Calculated properties

At the HSE06 level, C_{O}-P_{Si} in quartz (silica) (space group P3_221) (charge 0, spin 1/2, about C1 symmetry, nucleus: P with 3 O at 1.57 to 1.58 Å and 1 C at 1.64 Å, part of the defect, 1.64 Å from the atom with the most spin) shows a spin-up minus spin-down electron count in the atom's Voronoi cell of 0.059 electrons, an atomic s spin population ρ_s (PAW sphere) of -0.005 electrons, an atomic p spin population ρ_p (PAW sphere) of 0.007 electrons and a d contribution to the site's PAW-sphere spin magnetisation of 0.033 electrons.
At the r2SCAN-D4//ωB97X-D3(BJ) level, dissociative electron capture by gaseous Ga(GeH3)Cl2 to give Ga(GeH3)Cl⁻ and atomic chlorine (remark: not checked against measurements) shows a minimum energy thermochemically required for the reaction at 0 K of 1.99 eV.
At the DD-RSH-CAM level, the point defect Cu_{Al} in magnesium aluminate spinel (space group Fd-3m) shows a nearest-neighbor Cu-O distance (charge state +2) of 1.86 Å, an off-center displacement of Cu (charge state +2) of 0.16 Å, a nearest-neighbor Cu-O distance (charge state +1) of 1.86 Å, an off-center displacement of Cu (charge state +1) of 0.12 Å, a nearest-neighbor Cu-O distance (charge state 0) of 1.95 Å and an off-center displacement of Cu (charge state 0) of 0.00 Å.
According to scalar-relativistic r2SCAN, the isolated neutral Al–Ta diatomic system (lowest-energy state found, with respect to the isolated atoms) (remark: not checked against measurements) has a pair interaction energy at an interatomic distance of 0.25 Å of 8969.7 eV, a pair interaction energy at an interatomic distance of 0.3 Å of 5686.0 eV, a pair interaction energy at an interatomic distance of 0.35 Å of 3789.7 eV, a pair interaction energy at an interatomic distance of 0.4 Å of 2633.4 eV, a pair interaction energy at an interatomic distance of 0.45 Å of 1881.0 eV and a pair interaction energy at an interatomic distance of 0.5 Å of 1363.0 eV.
At the PBEsol on r2SCAN geometries level, vacancy-assisted cobalt migration in hexagonal molybdenum phosphide (MoP) (space group P-6m2) (P sublattice, paired with V_P, rich limits at the elemental references or the onset of spontaneous vacancy formation, other compounds not considered) (remark: the same calculation in r2SCAN missed its lab check; an upper bound; diffusion in real samples may be far faster) shows an activation energy of diffusion with equilibrium vacancies, Mo-rich of 3.51 eV and an activation energy of diffusion with equilibrium vacancies, P-rich of 5.03 eV.
According to r2SCAN, an In atom (bonded to 4 O; 3.80 Å from the defect) at an O vacancy (charge 0; the missing O was bonded to 3 In; nearest metals In at 1.3 Å, In at 1.9 Å, In at 2.6 Å, In at 3.6 Å and Zn at 3.8 Å) in a-InGaZnO (In:Ga:Zn = 3:1:2) (remark: not checked against measurements; a learned potential made the glass; with the core hole its sign may differ) has a ΔE_B(In 1s, initial state) with respect to the pristine-film In average of 0.12 eV and an initial-state In 1s core-level shift (CLS) from the same atom's binding energy in the pristine structure of 0.04 eV.
At the DD-r2SCAN level, the point defect Si_{i} in 4H-silicon carbide (space group P6_3mc) (total magnetic moment 1 μB for q = +1 and 0 μB for q = 0) (remark: a lower state was found; one charge is never the lowest (negative U); such values missed their lab check) shows an E(q = +1, R_eq of q = 0) − E(q = +1, R_eq of q = +1) of 0.44 eV, a Huang–Rhys factor in charge state +1, starting from the geometry of charge state 0 of 6.5, an energy of the effective phonon mode at charge +1, 1D configuration coordinate for the +1/0 transition of 60 meV, an E(q = 0, R_eq of q = +1) − E(q = 0, R_eq of q = 0) of 0.42 eV, a Huang–Rhys factor in charge state 0, starting from the geometry of charge state +1 of 6.2 and an energy of the effective phonon mode at charge 0, 1D configuration coordinate for the +1/0 transition of 61 meV.
According to HSE06, the point defect Ni_{C} in cubic carbon (C) (space group Fd-3m) (energetically preferred configuration in each charge state) (remark: the spin is unsure; a doubtful electronic state) has a (0/-1) charge transition level above the VBM at -1.5% hydrostatic volume change of 2.624 eV, a (0/-1) charge transition level above the VBM at +1.5% hydrostatic volume change of 2.553 eV, a (0/-1) transition level above the valence band maximum under -2% biaxial (001) in-plane strain, for the lowest-energy orientation of 2.617 eV, a (0/-1) transition level above the valence band maximum under +2% biaxial (001) in-plane strain, for the lowest-energy orientation of 2.439 eV, a (0/-1) charge transition level above the VBM at -1% strain under uniaxial stress along [110], most favorable defect orientation of 2.631 eV and a (0/-1) charge transition level above the VBM at +1% strain under uniaxial stress along [110], most favorable defect orientation of 2.553 eV.
At the r2SCAN level, Cl-doped Σ13 (431)[-111] symmetric tilt grain boundary in fcc Cu (1 solute atom per 0.98 nm²) (remark: not checked against measurements) shows a free-surface segregation energy, ΔE_seg^FS, relative to substitutional solute in bulk Cu, for the lowest-energy site on either fracture surface (negative = segregation favored) of -4.11 eV.
At the r2SCAN-D4//ωB97X-D3(BJ) level, gaseous CuCp(CNMe) (name: (cyclopentadienyl)(methyl isocyanide)copper) (remark: not checked against measurements) shows a vertical ionization energy of 7.04 eV and a first adiabatic ionization energy of 6.97 eV.
At the r2SCAN+rVV10//rev-vdW-DF2 level, the reaction Si2* → 2 Si* on Ni-terminated δ-Ni2Si(100) (axes b < a < c) (remark: the same calculation in rev-vdW-DF2 missed its lab check; the saddle has no imaginary mode on a rigid slab) shows a barrier height from the adsorbed reactant to the transition state of 0.46 eV.
At the scalar-relativistic r2SCAN level, the isolated neutral P–Rh diatomic system (interaction energy as a fraction of the bare internuclear repulsion, lowest state identified) (remark: not checked against measurements) shows a screening function at an interatomic distance of 1.1 Å of 0.00662, a screening function at an interatomic distance of 1.2 Å of 0.00426, a screening function at an interatomic distance of 1.3 Å of 0.00264, a screening function at an interatomic distance of 1.4 Å of 0.00148, a screening function at an interatomic distance of 1.5 Å of 0.000676 and a screening function at an interatomic distance of 1.6 Å of 0.000124.
According to RPBE, cubic ScPd (space group Pm-3m) (remark: not checked against measurements) has a ballistic conductance per unit area across the (001) plane of 0.821 ×10¹⁵ S/m², a ballistic conductance per unit area across the (110) plane of 0.930 ×10¹⁵ S/m², a ballistic conductance per unit area across the (111) plane of 0.979 ×10¹⁵ S/m² and a ⟨G/A⟩ in the ballistic limit, averaged over all plane normals of 0.924 ×10¹⁵ S/m².
At the LAK on r2SCAN geometries level, an In atom (bonded to 6 O; 3.94 Å from the defect) at an O vacancy (charge 0; the missing O was bonded to 4 In; nearest metals In at 2.0 Å, In at 2.1 Å, In at 2.5 Å, In at 2.5 Å and Ga at 3.5 Å) in InGaZnO4 (amorphous, low density, 5.53 g/cm³) (remark: such values missed their lab check, which had only other elements; a learned potential made the glass) shows a C_Q (e²qQ/h) of ¹¹⁵In of 146 MHz.
At the RPBE on r2SCAN geometries level, interstitial Pd in amorphous TaN (relaxed from the largest voids, site-averaged) (remark: not checked against measurements; a learned potential made the glass; the glass settled further at some sites) shows a solution energy relative to bulk Pd of 0.59 eV.
At the binary-encounter-Bethe (BEB) theory on Hartree-Fock orbitals with an ωB97M-V threshold level, gaseous Co(NMe2)2 (name: bis(dimethylamido)cobalt) (remark: not checked against measurements; its ionization threshold is unsure; Hartree-Fock's electronic state may differ from DFT's) shows an electron-impact total ionization cross section (TICS) at 50 eV of 17.3 Å², an electron-impact total ionization cross section (TICS) at 70 eV of 18.6 Å², an electron-impact total ionization cross section (TICS) at 100 eV of 18.3 Å², an electron-impact total ionization cross section (TICS) at 200 eV of 15.1 Å², an electron-impact total ionization cross section (TICS) at 500 eV of 9.16 Å² and an electron-impact total ionization cross section (TICS) at 1000 eV of 5.65 Å².
At the optB88-vdW//rev-vdW-DF2 level, the reaction Mo(Cp)* → Mo(cyclo[CCHCHCHCH])* + H* on Si-terminated hexagonal MoSi2(10-11) (remark: the same calculation in rev-vdW-DF2 missed its lab check) shows a barrier height from the adsorbed reactant to the transition state of 1.81 eV.
At the r2SCAN level, monoclinic (P21/c) HfO2 with Ta on 6.25% of the cation sites and N on 3.12% of the anion sites (stress-free, one quasi-random Hf30Ta2O62N2 cell) shows an average low-frequency dielectric constant at constant strain of 18.4, a minimum principal static dielectric constant (clamped, constant strain) of 14.9, a middle eigenvalue of the static dielectric tensor at fixed strain of 19.5 and a largest principal static dielectric constant at fixed strain of 20.7.
At the ωB97X-D3(BJ) level, gaseous OsOCl⁻ (singlet, anion of: chlorooxoosmium) shows a ZPE correction of 0.086 eV.
At the PBE0-D3(BJ)//ωB97X-D3(BJ) level, the gas-phase dissociative ionization e⁻ + SnH2(CO) → SnH(CO)⁺ + H + 2 e⁻ (remark: not checked against measurements) shows a minimum energy thermochemically required for the reaction at 0 K of 9.62 eV.
According to ωB97M-V//ωB97X-D3(BJ), the product complex of the gas-phase reaction MoOF4 + Si(OH)3(Si(OH)3) → MoO(Si(OH)3)F3 + SiF(OH)3 (singlet; second reactant: a molecular model of an oxygen vacancy, which is an Si-Si bond; surface modeled: silica) (remark: not checked against measurements) has a H(298 K) − ΣH(free reactants, 298 K) of -162.9 kJ mol⁻¹.
At the transition-state theory on r2SCAN+rVV10 level, a single molybdenum adatom at an A-type step, with its square microfacet, on Ir(111) (remark: this method missed its lab check on barriers) shows a k_terrace per path for hopping (T = 25 °C) of 460 s⁻¹, a k_terrace per path for hopping (T = 100 °C) of 45000 s⁻¹, a k_terrace per path for hopping (T = 250 °C) of 8.4e+06 s⁻¹ and a k_terrace per path for hopping (T = 400 °C) of 1.5e+08 s⁻¹.
According to r2SCAN+rVV10, the band of the antisymmetric N-H stretch of weakly hydrogen-bonded NH2 bonded to Ga (the lower in wavenumber of 2 such; 3 modes per cell) on GaN(0001) with NH3 on one quarter of the topmost Ga atoms and NH2 on all the others (cell covering 1.0 square nanometres) (remark: not checked against measurements; the slab has an unscreened polarization field) has an IR intensity per cell with the field normal to the surface of 0.0 km/mol.
According to PBEsol, randomly located nitrogen interstitial defects (N_i) in hexagonal titanium (Ti) (space group P6_3/mmc) (N_defects/N_sites = 12.0/100) has an atomic RMSD from ideal lattice sites of 0.04 Å, a largest principal strain against the perfect crystal at equal volume (in any cell, uncertain by up to 2 points) of 0.4 % and a mean number of titanium neighbours around an interstitial of 6.
At the r2SCAN-D4//ωB97X-D3(BJ) level, the gas-phase dissociative electron attachment e⁻ + InMe3(PMe3) → InMe2(PMe3) + CH3⁻ (remark: not checked against measurements) shows a minimum energy thermochemically required for the reaction at 0 K of 2.63 eV.
At the r2SCAN + SOC + Boltzmann transport with a constant mean free path level, cubic SrPd3O4 (space group Pm-3n) (geometry optimized at the r²SCAN level) (remark: not checked against measurements; it has a gap, or nearly one, in some functional, so may be no metal) shows an orbital magnetoresistance with the field perpendicular to the current (three-axis average, field × mean free path = 100 T nm) of 4.3 %, an orbital magnetoresistance with the field perpendicular to the current (three-axis average, field × mean free path = 1000 T nm) of 140 %, a longitudinal orbital magnetoresistance Δρ/ρ at Bℓ = 100 T nm, averaged over three axes of 1.2 % and a longitudinal orbital magnetoresistance Δρ/ρ at Bℓ = 1000 T nm, averaged over three axes of 17 %.
At the r2SCAN level, O_i defect in amorphous In-Ga-Zn oxide, cation ratio In:Ga:Zn = 2:1:1 (at a site where it rests at charge 0 as a peroxide ion, with O bonded to In at 2.18 Å, Ga at 2.19 Å, In at 2.24 Å, and O bonded to In at 2.11 Å, Fermi level at the conduction band minimum, against ½O2) (remark: a learned potential made the glass; not checked against measurements, and a related check on crystals missed; one site in one model) shows a charged-state formation energy (q = 0) of 0.66 eV and a charged-state formation energy (q = -2) of -0.66 eV.
According to r2SCAN+rVV10, a terminal O atom attached to only one Al near the a-Al2O3/monolayer WSe2 heterointerface (1.2 Å into the amorphous Al2O3 from interface 2, Fermi level at the VBM of monolayer WSe2, against H2 molecules) (remark: one site in one model; not checked against measurements) has a defect formation energy at charge 0, measured from the H-passivated configuration of the site of 2.87 eV.
According to r2SCAN+rVV10 with HSE06 band edges, Ge on S's site in 2H-WS2 (space group P63/mmc) (with the pure elements as reservoirs) (remark: not checked against measurements) has a formation energy with the Fermi level at midgap of 3.35 eV and a ground-state defect charge for E_F − E_V = E_g/2 of -1 e.
According to HSE06, the point defect N_{O} in monoclinic zirconium dioxide (space group P2_1/c) (charge 0, spin 1/2, on the O site with 3 Zr at a mean 2.09 Å, about C1 symmetry, nucleus: O with 3 Zr at 2.04 to 2.17 Å, 2.79 Å from the atom with the most spin) (remark: this charge is never the stable one; the sign means little, as η is near 1) has a ¹⁷O quadrupolar coupling constant C_Q of -0.81 MHz and a quadrupole asymmetry parameter of 0.93.
At the rev-vdW-DF2//PBE0-D3(BJ) level, the gas-phase reaction SiI3OC(CH3)(CHC(CH3)(O)) → CH3C(O)CHCCH2 + SiI3OH (remark: the same calculation in ωB97M-V missed its lab check on main-group barriers) shows an activation enthalpy at 298 K (one step) of 274.6 kJ mol⁻¹.
According to r2SCAN ΔSCF, an O atom (neighbours Zn at 1.94 Å (which has 5 O), In at 2.08 Å (6 O), In at 2.13 Å (4 O); 2.72 Å from the defect) at an O vacancy holding one H (charge -1; as H on metal; the missing O was bonded to 2 In and 2 Zn; nearest metals In at 2.1 Å, Zn at 2.2 Å, Zn at 2.3 Å, In at 2.4 Å and In at 2.8 Å) in a-InGaZnO (In:Ga:Zn = 4:2:3) (remark: not checked against measurements; a learned potential made the glass; it may ionize in a larger cell; metals trap two of the electrons, and in HSE06 such forms are almost never as stable as charge +1; without the cell's charged background, about 0.2 eV higher per unit of positive charge) has a ΔBE(O 1s) relative to the O mean in the defect-free film of -1.16 eV.